{"compound": "N_O defect near the interface between amorphous HfO2 and the amorphous In3GaZn2O8 beneath it", "system": "mixed Hf/In/Zn coordination (2/1/1), 0.5 Å inside a-HfO2 from interface 1", "method": "TASK", "remark": "one site in one model; a metastable level in HSE06; not converged with the cell's size; the same calculation in HSE06 missed its lab check", "trap energy E_T − E_V for the +2/-1 transition, with respect to the a-In3GaZn2O8 valence band [eV]": 0.40}
{"compound": "C_O defect near the interface between amorphous Al2O3 and the amorphous In3GaZn2O8 beneath it", "system": "at a depth of 5.3 Å in amorphous In3GaZn2O8 from interface 1", "method": "TASK", "remark": "one site in one model; one charge is only metastable; includes a wider rearrangement of the stack; an unsure charge correction; the same calculation in HSE06 missed its lab check", "trap energy E_T − E_V for the +6/+5 transition, with respect to the a-In3GaZn2O8 valence band [eV]": 4.03}